Within HSE06 on r²SCAN geometries, an O atom (bonded to 1 In and 3 Ga; 3.90 Å from the defect) at interstitial H (charge -1; as a hydroxyl; nearest metals Ga at 2.4 Å, Ga at 2.6 Å, In at 2.6 Å, Ga at 2.7 Å and In at 3.0 Å) in amorphous ternary oxide containing indium and gallium in a mole ratio of 1 to 2 (remark: such values missed their lab check; a learned potential made the glass; metals trap two of the electrons, and in HSE06 such forms are almost never as stable as charge +1) is found to have a NQCC C_Q for ¹⁷O of 2.62 MHz.
Within LAK on r²SCAN geometries, an O atom (bonded to 3 In and 1 Zn; 3.53 Å from the defect) at an O vacancy holding one H (charge +1; as H on metal; the missing O was bonded to 1 Ga and 3 Zn; nearest metals Ga at 1.8 Å, Zn at 2.1 Å, Zn at 2.4 Å, Zn at 2.5 Å and In at 3.2 Å) in amorphous In-Ga-Zn oxide (In:Ga:Zn = 3:2:1) (remark: such values missed their lab check; a learned potential made the glass) is found to have a NQCC C_Q for ¹⁷O of 1.61 MHz.